Computed values

non-crystalline In-Zn oxide of metal composition In:Zn = 1:3, O atom (neighbours Zn at 2.08 Å (which has 5 O), Zn at 2.09 Å (5 O), In at 2.10 Å (5 O), In at 2.12 Å (5 O)), quenched structure 2, no defects / r2SCAN ΔSCF (remark: not checked against measurements; a learned potential made the glass) / XPS chemical shift ΔEb of the O 1s level relative to its mean in the defect-free film -0.38 eV
Cu(100) (clean surface), ordered monolayer of the phosphonic acid C8H19O3P (R-PO(OH)2 → RPO3H* + ½ H2, R = octyl) / rev-vdW-DF2 (remark: this kind of calculation missed its lab check; at one density or more, a proton has passed between the heads, so the equation gives their average form) / packing density with the lowest energy per molecule among 3.94, 4.51 and 5.26 4.51 molecules/nm²
amorphous InGaZnO4 of low density (4.75 g/cm³), O atom (neighbours Zn at 2.01 Å (which has 3 O), Ga at 2.03 Å (3 O), In at 2.16 Å (5 O), In at 2.40 Å (6 O); 2.63 Å from the defect) at an O vacancy holding one H (charge -1; as H on metal; the missing O was bonded to 2 Ga and 1 Zn; nearest metals Zn at 1.7 Å, Ga at 1.7 Å, Ga at 2.9 Å, Ga at 3.5 Å and In at 3.8 Å) / HSE06 ΔSCF on r2SCAN geometries (remark: not checked against measurements; a learned potential made the glass; metals trap two of the electrons, and in HSE06 such forms are almost never as stable as charge +1; without the cell's charged background, about 0.2 eV higher per unit of positive charge) / XPS chemical shift ΔEb of the O 1s level relative to its mean in the defect-free film -0.39 eV
β-trisilicon tetranitride (P63/m, hexagonal), substitutional C impurity at the Si site (C_Si), charge state -1, total spin 1/2, approximate point group C1 / DD-PBE0 on HSE06 geometries (remark: this charge is never the stable one) / net spin magnetization summed over all C sites 0.64 electrons / net spin magnetization summed over all N sites 0.20 electrons / net spin magnetization summed over all Si sites 0.15 electrons
amorphous SiOCN with 11% H (modelled as Si40O40N18C10H14), reaction Si-O + H2 → Si-H + H-O of one molecule with one Si-O bond, at one 1.63 Å bond picked as typical, with the attacked Si bonded to 2 O, 1 N and 1 C, and the leaving O to 2 Si at an angle of 126° to the bond / r2SCAN+rVV10 (remark: not checked against measurements; the glass is a bond-switching model) / energy of the unreacted molecule adjacent to the bond vs. the isolated molecule and guest-free glass -0.13 eV
gaseous GeEt3, name: triethylgermanium / binary-encounter-Bethe (BEB) theory on Hartree-Fock orbitals with an ωB97M-V threshold (remark: not checked against measurements) / electron-impact total ionization cross section (TICS) at 8 eV 0.221 Å² / electron-impact total ionization cross section (TICS) at 10 eV 0.646 Å² / electron-impact total ionization cross section (TICS) at 12 eV 1.41 Å² / electron-impact total ionization cross section (TICS) at 15 eV 3.16 Å² / electron-impact total ionization cross section (TICS) at 20 eV 7.74 Å² / electron-impact total ionization cross section (TICS) at 30 eV 14.4 Å²
a-C:H (36 at.% H, C96H54), one Kr atom, min.-energy site, 1 cell, d(center–nearest atom) = 2.65 Å in pristine glass, min. contact d(Kr···H) = 2.71 Å / r2SCAN+rVV10 (remark: not checked against measurements; the glass is a bond-switching model) / dissolution energy (referenced to the free gas, negative if favorable) -0.30 eV / zero-point vibrational energy (ZPVE) correction to the solution energy 0.01 eV
Si–O bond cleavage in Si(OH)3-OGe(OH)3 (a cluster model of SiGe oxide) by HF in aqueous solution, associative pathway, 3 additional explicit waters, etchant concentration 1 mol/L / ωB97M-V/SMD//B3LYP-D4 (remark: this method missed its lab check) / electronic energy of the post-reactive complex measured from the reactants at infinite separation -72.3 kJ/mol
monoclinic zirconium oxide (P21/c, monoclinic), N–N complex (N_O–N_O), charge +4, at a 3-fold site of O, C1 symmetry, atom: the other of the defect's two N, with 1 N and 2 Zr as neighbours / DFT (r2SCAN) / Einstein wavenumber ν̃_E in the stiffest direction with the remaining atoms held fixed 1604 cm⁻¹ / ν̃_E (intermediate-stiffness axis, all other atoms fixed) 372 cm⁻¹ / single-atom vibrational frequency in the softest direction with all other atoms frozen 308 cm⁻¹
the gas-phase dissociation Al(EtCp) → Al + EtCp / r2SCAN-D4//ωB97X-D3(BJ) (remark: not checked against measurements) / bond dissociation energy D_0 3.80 eV
clean GaAs(110) surface, reaction Mg(C5H5)2(g) → MgC5H5* + C5H5* (dissociative adsorption; MgC5H5 goes to the Ga atom and C5H5 to the As atom) at two top atoms that surface each other across a trough (bare Ga and bare As), 1.35 nm² surface cell / r2SCAN+rVV10 / zero-point correction to the activation barrier (from an intermediate) -0.02 eV / ZPE correction to the transition state energy, referenced to the separated reactants -0.02 eV / ZPE(adsorbed state before reaction) − ZPE(separated reactants) 0.00 eV / zero-point correction to ΔE_rxn, from the separated reactants to the product -0.01 eV
tetragonal rutile stannic oxide, substitutional F impurity at the O site (F_O), at the chemical-potential limit giving the lowest formation energy, Δμ(F) = -3.61 eV, Δμ(O) = -2.81 eV (elemental references) / r2SCAN with HSE06 band edges (remark: not checked against measurements) / formation energy at the VBM for charge state +1 -2.47 eV / defect formation enthalpy with the Fermi energy at midgap -1.05 eV
bare CoSi2(111), ending in a Si-Co-Si trilayer, F atom (in F4Mo; bonded to Mo, and to Si of the surface) of reacted MoF6 (split into F4Mo (on Co and Si) and 2 × F (on Si)), coverage 0.91 per nm² / r2SCAN ΔSCF on r2SCAN+rVV10 geometries (remark: not checked against measurements; other products may be lower) / BE(F 1s) + Φ(adsorbate-free surface) − BE(F 1s, F bonded to Mo in MoF6 gas) -2.26 eV / F 1s CLS in the initial-state approximation, relative to F bonded to Mo in gas-phase MoF6, after addition of the adsorbate-free slab's work function -0.01 eV / final-state relaxation contribution to the F 1s chemical shift from fluorine bonded to molybdenum in the free MoF6 molecule, vacuum-referenced by adding the adsorbate-free surface's work function -2.25 eV
hydrolysis of the Si–O bond in the SiO2 cluster model SiF3-OSiF3 by H2O in aqueous solution, alt. to lowest path found, associative mechanism, pure H₂O, 3 additional explicit H₂O / PBE0-D3(BJ)/SMD//B3LYP-D4 (remark: this method missed its lab check; rough, as a constrained structure stands in for a saddle) / Gibbs energy of activation at 25 °C taken as the largest increase from the reactants or any preceding minimum 32.6 kJ/mol
gaseous GaCl(OMe)⁺, singlet, cation of: chloro(methoxo)gallium / ωB97X-D3(BJ) / net Hirshfeld charge on the Ga atom 0.96 e / net Hirshfeld charge on the Cl atom 0.04 e / sum of Hirshfeld atomic charges over the OCH3 ligand 0.00 e
the gas-phase dissociative electron attachment e⁻ + LuF3 → LuF2 + F⁻ / ωB97M-V//ωB97X-D3(BJ) (remark: not checked against measurements) / thermodynamic threshold (T = 0 K) 3.15 eV
an isolated pair of neutral Zr and Cs atoms, lowest electronic state found / scalar-relativistic r2SCAN / highest occupied orbital eigenvalue εH at 0.35 Å -4.22 eV / highest occupied orbital eigenvalue εH at 0.4 Å -3.64 eV / highest occupied orbital eigenvalue εH at 0.45 Å -3.70 eV / highest occupied orbital eigenvalue εH at 0.5 Å -4.26 eV / highest occupied orbital eigenvalue εH at 0.6 Å -2.83 eV / highest occupied orbital eigenvalue εH at 0.7 Å -3.08 eV
isolated Co atom on free-standing monolayer h-BN with a four-atom hole (one N and its 3 neighbours) passivated by one H on each of its 6 rim atoms / r2SCAN+rVV10 (remark: not checked against measurements) / through-sheet diffusion barrier from where the atom lands 0.74 eV
isolated W atom on substrate-free 1H-MoTe2 single layer with a through-thickness Te divacancy, one Te atom missing from each face at the same lateral site / RPBE on r2SCAN+rVV10 geometries (remark: the same calculation in r2SCAN+rVV10 missed its lab check) / binding energy at the most stable site, relative to the free atom (positive = bound) 5.46 eV / energy at the most stable site relative to an adatom on the pristine sheet -4.39 eV
iron cluster (n = 6) on a monolayer WSe2 support, unreacted with the surface / r2SCAN+rVV10 (remark: this method missed its lab check; a much lower form may have been missed) / energy of the heaped or upright form less the flat-lying form -1.87 eV
[Ta(H2PO2)(OH)4(H2O)]⁰(aq), octahedral, singlet, ligand bound by 1 O; ligand, in any protonation state: hypophosphite / ωB97M-V/SMD//B3LYP-D4 with no outer waters / Ta–O(ligand) Wiberg bond index 0.53 / lowest Ta–OH WBI 0.86 / highest WBI among the Ta–OH bonds 0.95 / Ta–OH₂ bond order (Wiberg) 0.29
gas-phase reaction HfCl3(O2CH) → HfHCl3 + CO2 / r2SCAN-D4//PBE0-D3(BJ) (remark: not checked against measurements) / ΔH(298 K) of reaction 175.0 kJ/mol
crystalline InGaZnO4 (R3m) at a substitutional Sn doping level of 1.4×10²¹/cm³ (Ga-site fraction 11.1%), Ga/Zn layer-ordered crystal, periodic neutral dopants, pristine r2SCAN cell, no SOC / HSE06 on r2SCAN geometries (remark: not checked against measurements) / dopant scattering strength for electrons 1.51 eV from the band edge at scattering vector 0.73 Å⁻¹, as rms matrix element times cell volume 140 eV Å³
ruthenium monosilicide (RuSi) (Pm-3m, cubic), unsupported nanowire of diameter 0.47 nm with its axis along [100], made, 4-atom Ru2Si2 repeat unit, axial transport at 300 K / RPBE on rescaled r2SCAN geometries (remark: not checked against measurements) / ballistic electrical conductance for a chemical potential shift of -0.2 eV 2.63 G₀ / ballistic electrical conductance for a chemical potential shift of -0.1 eV 3.01 G₀ / ballistic electrical conductance for a chemical potential shift of +0.1 eV 3.04 G₀ / ballistic electrical conductance for a chemical potential shift of +0.2 eV 3.88 G₀